| formula | space group | system | functional | remark | G_bal/G_bal,clean along the same crystal direction |
|---|---|---|---|---|---|
| Co | P63/mmc | free-standing 1.19 nm thick (0001) film, 6 atomic layers, with 9.6 H atoms/nm² adsorbed in an ordered layer on the top face, 300 K, current along [1-100] | RPBE on rescaled PBEsol geometries | not checked against measurements; for the clean film: a lower magnetic state may have been missed | 0.954 |